First-principles data

crystal & case & method & result \\
\hline
first intermediate along the reaction coordinate for breaking the Si-N bond of Si(NHSiH$_3$)$_2$(NH$_2$)-NHSiH$_3$ (a cluster representing silicon nitride) with H$_2$F$_3$⁻ in aqueous medium & 3 further explicit waters, etchant at 1 mol/L, associative path; at this point: adduct & B3LYP-D4/C-PCM & Si-N distance (bond to the leaving group) 1.758 Å; Si-F distance (new bond) 1.749 Å; angle between the new bond and the bond to the leaving group 90 degrees \\
second intermediate formed when the Si–N bond of the silicon nitride cluster model SiF$_3$–NHSiH$_3$ is cleaved by acid hydrolysis with H$_3$O⁺ in water & 2 further explicit waters, etchant at 1 mol/L, associative path; at this point: adduct & B3LYP-D4/C-PCM & Si-N distance (bond to the leaving group) 1.944 Å; Si-O distance (new bond) 1.689 Å; angle between the new bond and the bond to the leaving group 89 degrees \\
the intermediate in the aqueous cleavage of the Si-N bond of Si(OH)3-NHSi(OH)3 (a cluster model of silicon nitride) by two HF & 3 further explicit waters, etchant at 1 mol/L, its parts already together, associative path; at this point: adduct & B3LYP-D4/C-PCM & Si-N distance (bond to the leaving group) 2.045 Å; Si-F distance (new bond) 1.692 Å; angle between the new bond and the bond to the leaving group 179 degrees \\